DFT results

We ran r2SCAN on the 193Ir Mössbauer spectrum of IrZn4 (space group I4/m) and found that its nuclear quadrupole splitting of Ir is 1.75 mm/s, its main component Vzz of the EFG tensor at Ir is 11.4 ×10²¹ V/m² and its EFG asymmetry parameter η at the Ir site is 0.00.